{"compound": "adlayer of CO on the Al-terminated (101̄1) surface of Ni₂Al₃", "system": "A = 1.21 nm²", "method": "optB88-vdW//rev-vdW-DF2", "remark": "not checked against measurements; the surface itself rearranges; a forced packing, past saturation", "mean adsorption energy per adsorbate (negative if bound) (14.1 per nm²) [eV]": -0.60}
{"compound": "an adlayer of cod on Al/Cu-terminated η2-CuAl(001) (axes b < c < a)", "system": "1.48 nm² cell, cod: 1,5-cyclooctadiene", "method": "optB88-vdW//rev-vdW-DF2", "remark": "not checked against measurements; a forced packing, past saturation", "mean adsorption energy per adsorbate (negative if bound) (3.4 per nm²) [eV]": -1.06, "mean adsorption energy per adsorbate (negative if bound) (4.1 per nm²) [eV]": -0.32}
{"compound": "adsorbed MoO₂ on the (321) surface of molybdenum", "system": "A = 1.11 nm²", "method": "rev-vdW-DF2", "remark": "not checked against measurements; lies above a mixture of thinner and denser layers in rev-vdW-DF2", "mean adsorption energy per adsorbate (negative if bound) (6.3 per nm²) [eV]": -7.04}
{"compound": "adlayer of vtms on Al/Cu-terminated θ-CuAl2(101)", "system": "1.88 nm² cell, vtms: vinyltrimethylsilane, SiC5H12", "method": "RPBE//rev-vdW-DF2", "remark": "not checked against measurements; the surface itself rearranges; a forced packing, past saturation", "mean adsorption energy per adsorbate (negative if bound) (3.7 per nm²) [eV]": 1.38, "mean adsorption energy per adsorbate (negative if bound) (4.3 per nm²) [eV]": 2.00}
{"compound": "an adlayer of NH3 on Rh(100)", "system": "1.16 nm² cell", "method": "r2SCAN+rVV10//rev-vdW-DF2", "mean adsorption energy per adsorbate (negative if bound) (0.9 per nm²) [eV]": -1.29, "mean adsorption energy per adsorbate (negative if bound) (3.4 per nm²) [eV]": -1.11, "mean adsorption energy per adsorbate (negative if bound) (5.2 per nm²) [eV]": -0.94, "mean adsorption energy per adsorbate (negative if bound) (6.9 per nm²) [eV]": -0.79}
{"compound": "an adlayer of CH3 on Al-terminated NiAl(100)", "system": "1.0 nm² cell", "method": "optB88-vdW//rev-vdW-DF2", "remark": "not checked against measurements", "mean adsorption energy per adsorbate (negative if bound) (1.0 per nm²) [eV]": -2.72, "mean adsorption energy per adsorbate (negative if bound) (6.0 per nm²) [eV]": -2.66, "mean adsorption energy per adsorbate (negative if bound) (7.0 per nm²) [eV]": -2.61, "mean adsorption energy per adsorbate (negative if bound) (8.0 per nm²) [eV]": -2.56, "mean adsorption energy per adsorbate (negative if bound) (9.0 per nm²) [eV]": -2.49, "mean adsorption energy per adsorbate (negative if bound) (10.0 per nm²) [eV]": -2.30}
{"compound": "adsorbed CH₂CHCHCH₂ on the (100) surface of iridium", "system": "A = 1.19 nm²", "method": "RPBE//rev-vdW-DF2", "remark": "a forced packing, past saturation", "mean adsorption energy per adsorbate (negative if bound) (4.2 per nm²) [eV]": -0.30}